Computed values

Within GGA-PBEsol, In2Al3N4Sb in R3m is found to have a cell volume per atom of 15.3 Å³ per atom.